First-principles data

fcc Ir Σ51(551)[1$\bar{1}$0] STGB by r2SCAN (remark: not checked against measurements; the cut leaves faces that lie above the crystal's plain ones) → work of separation 5.26 J/m²